Calculated properties

| Compound | Space group | Case | Functional | Result | experiment |
|---|---|---|---|---|---|
| Hf3TaCN3 | Pm-3m | - | SevenNet-l3i5 (machine-learned potential) | Hill shear modulus 128.3 GPa; Young's modulus E in the Hill approximation 333.8 GPa; C11 533.4 GPa; C12 153.2 GPa; C44 98.09 GPa; VRH Poisson's ratio 0.301 | - |
| PtCu2Sn2 | P-6m2 | - | PET-MAD-S 1.6 (machine-learned potential) | Hill shear modulus 29.72 GPa; Young's modulus E in the Hill approximation 82.16 GPa; C11 170.0 GPa; C12 125.7 GPa; C13 60.54 GPa; C33 213.2 GPa | - |
| ZnIn2GeO6 | R3 | - | MACE-MPA-0 (machine-learned potential) | Hill shear modulus 53.56 GPa; Young's modulus E in the Hill approximation 136.1 GPa; C11 230.7 GPa; C12 99.33 GPa; C13 32.68 GPa; C33 144.5 GPa | - |
| Ca4PoTe3 | Pm-3m | - | PET-MAD-S 1.6 (machine-learned potential) | Hill shear modulus 26.05 GPa; Young's modulus E in the Hill approximation 64.18 GPa; highest Γ-point phonon frequency of the simulation cell 166.2 cm⁻¹; mixing energy relative to CaPo and CaTe in the Fm-3m structure 3.055 meV/atom; VRH Poisson's ratio 0.232; longitudinal acoustic velocity (polycrystalline average) 3.975 km s⁻¹ | - |
| BaSr2Zn | I4/mmm | - | PET-MAD-S 1.6 (machine-learned potential) | Hill shear modulus 9.58 GPa; Young's modulus E in the Hill approximation 23.33 GPa; highest Γ-point phonon frequency of the simulation cell 108.2 cm⁻¹; mixing energy relative to Sr3Zn and Ba3Zn in the P4/mmm structure -3.752 meV/atom; VRH Poisson's ratio 0.218; longitudinal acoustic velocity (polycrystalline average) 2.724 km s⁻¹ | - |
| Ca6ZrSe2S6 | Fm-3m | - | PET-OMat-S (machine-learned potential) | Hill shear modulus 31.80 GPa; Young's modulus E in the Hill approximation 78.05 GPa; C11 102.5 GPa; C12 20.25 GPa; C44 26.74 GPa; VRH Poisson's ratio 0.227 | - |
| In4AlP4Sb | R3m | - | PET-MAD-S 1.6 (machine-learned potential) | Hill shear modulus 27.94 GPa; Young's modulus E in the Hill approximation 72.83 GPa; C11 102.2 GPa; C12 42.46 GPa; C13 37.19 GPa; C33 118.2 GPa | - |
| MgTaRuIr | F-43m | - | DFT-PBEsol | Hill shear modulus 125.0 GPa; Young's modulus E in the Hill approximation 318.3 GPa; C11 393.1 GPa; C12 154.4 GPa; C44 128.9 GPa; VRH Poisson's ratio 0.273 | - |
| AgZnAlTe3 | Cm | - | DFT-PBEsol | Hill shear modulus 19.06 GPa; Young's modulus E in the Hill approximation 50.69 GPa; VRH Poisson's ratio 0.330; longitudinal acoustic velocity (polycrystalline average) 3.688 km s⁻¹; vt (polycrystal) 1.859 km s⁻¹ | - |
| BaPbHgO2Br2 | Cm | - | DFT-PBEsol | Hill shear modulus 14.70 GPa; Young's modulus E in the Hill approximation 38.68 GPa; VRH Poisson's ratio 0.316; longitudinal acoustic velocity (polycrystalline average) 2.753 km s⁻¹; vt (polycrystal) 1.428 km s⁻¹ | - |
| rhombohedral BaTiO3 | R3m | at 4 GPa | DFT-PBEsol | Hill shear modulus 79.92 GPa; Young's modulus E in the Hill approximation 204.8 GPa; C11 310.5 GPa; C12 101.1 GPa; C13 69.21 GPa | BaTiO3 (P4mm) at ambient pressure: Young's modulus = 110 GPa; BaTiO3 (tetragonal, P4mm) at ambient pressure: shear modulus = 67 GPa (polycrystal, 293 K, isotropic average from single-crystal data) |
| Cu2CdTiS2Se2 | Fmm2 | - | DFT (LDA) | Hill shear modulus 13.71 GPa; Young's modulus E in the Hill approximation 39.11 GPa; VRH Poisson's ratio 0.426; longitudinal acoustic velocity (polycrystalline average) 4.544 km s⁻¹; vt (polycrystal) 1.630 km s⁻¹ | - |
| In6P3NSb2 | P3m1 | - | PET-OMat-S (machine-learned potential) | Hill shear modulus 20.10 GPa; Young's modulus E in the Hill approximation 53.02 GPa; C11 71.31 GPa; C12 35.67 GPa; C13 32.00 GPa; C33 100.1 GPa | - |
| Ba4Pt | P2/m | - | PET-OMat-S (machine-learned potential) | Hill shear modulus 5.67 GPa; Young's modulus E in the Hill approximation 14.38 GPa; VRH Poisson's ratio 0.268; longitudinal acoustic velocity (polycrystalline average) 1.994 km s⁻¹; vt (polycrystal) 1.122 km s⁻¹; Debye temperature derived from elastic moduli 97.79 K | - |
| Ti4In2CO | P-3m1 | - | PET-OMat-S (machine-learned potential) | Hill shear modulus 67.55 GPa; Young's modulus E in the Hill approximation 170.2 GPa; C11 193.2 GPa; C12 58.21 GPa; C13 87.40 GPa; C33 218.9 GPa | - |
| RhCu2Al3 | P4/mmm | - | PET-OMat-S (machine-learned potential) | Hill shear modulus 35.76 GPa; Young's modulus E in the Hill approximation 98.74 GPa; C11 146.7 GPa; C12 140.4 GPa; C13 117.7 GPa; C33 197.4 GPa | - |
| BaAuCuZn | R3m | - | SevenNet-l3i5 (machine-learned potential) | Hill shear modulus 14.33 GPa; Young's modulus E in the Hill approximation 39.09 GPa; C11 84.60 GPa; C12 42.64 GPa; C13 30.04 GPa; C33 65.22 GPa | - |
| Zr2Cu4SiGe3 | Amm2 | - | MACE-MPA-0 (machine-learned potential) | Hill shear modulus 52.71 GPa; Young's modulus E in the Hill approximation 139.8 GPa; highest Γ-point phonon frequency of the simulation cell 424.4 cm⁻¹; mixing energy relative to ZrCu2Si2 and ZrCu2Ge2 in the I4/mmm structure -2.426 meV/atom; VRH Poisson's ratio 0.327; longitudinal acoustic velocity (polycrystalline average) 5.254 km s⁻¹ | - |
| PtNi2Co3 | P4/mmm | - | PET-OMat-S (machine-learned potential) | Hill shear modulus 99.73 GPa; Young's modulus E in the Hill approximation 248.2 GPa; C11 344.5 GPa; C12 55.85 GPa; C13 115.2 GPa; C33 210.9 GPa | - |
| Cu4Zn2Sn2Se7S | P1 | - | DFT-PBEsol | Hill shear modulus 25.71 GPa; Young's modulus E in the Hill approximation 68.36 GPa; highest Γ-point phonon frequency of the simulation cell 304.4 cm⁻¹; mixing energy relative to Cu2ZnSnS4 and Cu2ZnSnSe4 in the Pmn21 structure 2.566 meV/atom; VRH Poisson's ratio 0.329; longitudinal acoustic velocity (polycrystalline average) 4.232 km s⁻¹ | - |
| CuZnHgBS4 | I-4 | - | SevenNet-l3i5 (machine-learned potential) | Hill shear modulus 28.14 GPa; Young's modulus E in the Hill approximation 74.70 GPa; C11 102.6 GPa; C12 61.49 GPa; C13 59.01 GPa; C33 87.80 GPa | - |
| CdHg3S3Te | Pmn21 | - | Stillinger-Weber (force field) | Hill shear modulus 23.97 GPa; Young's modulus E in the Hill approximation 63.38 GPa; highest Γ-point phonon frequency of the simulation cell 353.4 cm⁻¹; mixing energy relative to Hg4S3Te and Cd4S3Te in the Pmn21 structure -0.361 meV/atom; VRH Poisson's ratio 0.322; longitudinal acoustic velocity (polycrystalline average) 3.559 km s⁻¹ | - |
| Sc3Pd2Cu | P4/mmm | - | DFT-PBEsol | Hill shear modulus 47.28 GPa; Young's modulus E in the Hill approximation 124.7 GPa; C11 170.0 GPa; C12 88.97 GPa; C13 86.07 GPa; C33 170.4 GPa | - |
| NaAlAsH | P63mc | - | PET-MAD-S 1.6 (machine-learned potential) | Hill shear modulus 26.97 GPa; Young's modulus E in the Hill approximation 64.92 GPa; C11 103.0 GPa; C12 26.56 GPa; C13 15.13 GPa; C33 42.54 GPa | - |
| RbScO2 | P4/nmm | - | PET-OMAD-S (machine-learned potential) | Hill shear modulus 31.56 GPa; Young's modulus E in the Hill approximation 80.76 GPa; C11 111.8 GPa; C12 59.97 GPa; C13 37.20 GPa; C33 76.23 GPa | - |
| SrTe2 | I4/mcm | - | PET-OMAD-S (machine-learned potential) | Hill shear modulus 24.11 GPa; Young's modulus E in the Hill approximation 59.31 GPa; C11 63.95 GPa; C12 31.17 GPa; C13 20.33 GPa; C33 59.54 GPa | - |
| ordered Bi2Se0.5Te2.5 | C2/m | - | SevenNet-0+D3(BJ) (machine-learned potential) | Hill shear modulus 12.31 GPa; Young's modulus E in the Hill approximation 33.41 GPa; highest Γ-point phonon frequency of the simulation cell 147.8 cm⁻¹; VRH Poisson's ratio 0.357 | - |
| Fe3GaSb2 | P6/mmm | - | MACE-MPA-0 (machine-learned potential) | Hill shear modulus 57.64 GPa; Young's modulus E in the Hill approximation 146.7 GPa; C11 174.6 GPa; C12 84.14 GPa; C13 54.69 GPa; C33 233.9 GPa | - |
| BaCu2BP | I4mm | - | SevenNet-l3i5 (machine-learned potential) | Hill shear modulus 28.52 GPa; Young's modulus E in the Hill approximation 74.50 GPa; C11 140.8 GPa; C12 19.74 GPa; C13 47.34 GPa; C33 76.92 GPa | - |
| BeCdGe2P4 | I-4 | - | PET-OMAD-S (machine-learned potential) | Hill shear modulus 43.02 GPa; Young's modulus E in the Hill approximation 109.3 GPa; C11 118.7 GPa; C12 60.12 GPa; C13 59.26 GPa; C33 120.5 GPa | - |
| HgCdSTe | R3m | - | PET-MAD-S 1.6 (machine-learned potential) | Hill shear modulus 14.38 GPa; Young's modulus E in the Hill approximation 38.84 GPa; C11 66.00 GPa; C12 30.73 GPa; C13 30.21 GPa; C33 76.82 GPa | - |
| In3AlP2Sb2 | Pmm2 | - | PET-MAD-S 1.6 (machine-learned potential) | Hill shear modulus 26.53 GPa; Young's modulus E in the Hill approximation 68.62 GPa; VRH Poisson's ratio 0.293; empirical-model Hv 4.006 GPa; longitudinal acoustic velocity (polycrystalline average) 4.298 km s⁻¹; vt (polycrystal) 2.324 km s⁻¹ | - |